{"compound": "(010) Ga3OCl5 surface", "space_group": "P-1", "method": "r²SCAN+rVV10", "surface energy γ [J/m2]": 0.1}
{"compound": "(310) MnFe surface", "space_group": "Pm-3m", "method": "r²SCAN", "surface energy γ [J/m2]": 2.1}
{"compound": "(11-20) wurtzite beryllium oxide surface", "space_group": "P6_3mc", "method": "r²SCAN", "surface energy γ [J/m2]": 1.6}
{"compound": "(041) Ta2W3Si10 surface", "space_group": "C2/m", "method": "r²SCAN", "surface energy γ [J/m2]": 1.9}
{"compound": "(114) Hf3CoRh2Bi3 surface", "space_group": "I-4m2", "system": "no spin", "method": "r²SCAN", "surface energy γ [J/m2]": 1.6}
{"compound": "dysprosium orthogallate (DyGaO3)", "space_group": "R3m", "system": "(11-20) face", "method": "r²SCAN", "surface energy γ [J/m2]": 1.0}
{"compound": "(11-20) InGaAl3BiSb4 surface", "space_group": "R3m", "method": "r²SCAN+rVV10", "surface energy γ [J/m2]": 0.6}
{"compound": "(0001) WCrSi4 surface", "space_group": "P6_422", "system": "no spin", "method": "r²SCAN", "remark": "may be polar", "surface energy γ [J/m2]": 2.0}
{"compound": "(001) Zn4Al2Te5 surface", "space_group": "I4_1/amd", "method": "r²SCAN+rVV10", "surface energy γ [J/m2]": 0.5}
{"compound": "(010) K3AgAl4O8 surface", "space_group": "P2_1/c", "method": "r²SCAN+rVV10", "remark": "perhaps lowered by a distortion", "surface energy γ [J/m2]": 1.5}
{"compound": "dicobalt phosphide (Co2P)", "space_group": "Fm-3m", "system": "(111) face, no spin", "method": "GGA-PBEsol", "surface energy γ [J/m2]": 2.2}
{"compound": "Y3S4", "space_group": "I4/mmm", "system": "(100) surface", "method": "r²SCAN", "surface energy γ [J/m2]": 0.6}
{"compound": "PtN2", "space_group": "Pa-3", "system": "(201) surface", "method": "r²SCAN", "remark": "perhaps lowered by a distortion", "surface energy γ [J/m2]": 2.0}
{"compound": "(110) Co2Al9 surface", "space_group": "P2_1/c", "system": "no spin", "method": "r²SCAN", "surface energy γ [J/m2]": 1.5}
{"compound": "HfMnB4", "space_group": "Cmmm", "system": "(010) surface", "method": "r²SCAN", "surface energy γ [J/m2]": 2.9}
{"compound": "(10-10) hexagonal perovskite barium nickelate surface", "system": "no spin", "method": "r²SCAN", "surface energy γ [J/m2]": 0.7}
{"compound": "(102) MgHgCd2Se4 surface", "space_group": "I-42m", "method": "r²SCAN+rVV10", "surface energy γ [J/m2]": 0.5}
{"compound": "(210) Mg3CdS4 surface", "space_group": "Pm-3m", "method": "r²SCAN", "surface energy γ [J/m2]": 0.7}
{"compound": "(010) perovskite manganese titanate surface", "method": "r²SCAN+U", "surface energy γ [J/m2]": 1.2}
{"compound": "(101) CdAs surface", "space_group": "Pbca", "method": "r²SCAN", "remark": "perhaps lowered by a distortion", "surface energy γ [J/m2]": 0.5}
{"compound": "(210) RhIrP surface", "space_group": "F-43m", "method": "r²SCAN", "surface energy γ [J/m2]": 2.2}
{"compound": "(11-20) LuCuO2 surface", "space_group": "P6_3/mmc", "method": "r²SCAN", "surface energy γ [J/m2]": 1.2}
{"compound": "(10-17) KAcS2 surface", "space_group": "R-3m", "method": "r²SCAN+rVV10", "surface energy γ [J/m2]": 0.6}
{"compound": "(001) YCo2B2 surface", "space_group": "I4/mmm", "system": "no spin", "method": "GGA-PBEsol", "surface energy γ [J/m2]": 2.1}
{"compound": "(150) Dy9S8F11 surface", "space_group": "C2/m", "method": "r²SCAN+rVV10", "surface energy γ [J/m2]": 1.0}
{"compound": "(111) pyrite-type magnesium fluoride surface", "method": "r²SCAN", "surface energy γ [J/m2]": 0.7}
{"compound": "MgAu2O4", "space_group": "P21/c", "system": "(302) surface", "method": "r²SCAN", "surface energy γ [J/m2]": 1.0}
{"compound": "(210) Ag2AuRhS4 surface", "space_group": "Pbam", "method": "r²SCAN", "surface energy γ [J/m2]": 0.6}
{"compound": "(100) rock-salt tin selenide surface", "method": "r²SCAN", "surface energy γ [J/m2]": 0.2}
{"compound": "(101) TlHg2Cl5 surface", "space_group": "P2_1/m", "method": "r²SCAN+rVV10", "surface energy γ [J/m2]": 0.3}
{"compound": "(10-14) NaLiSn2Br3Cl3 surface", "space_group": "R3", "method": "r²SCAN+rVV10", "surface energy γ [J/m2]": 0.2}
{"compound": "La4As2O4S5", "space_group": "P1", "system": "(102) surface", "method": "r²SCAN+rVV10", "surface energy γ [J/m2]": 0.7}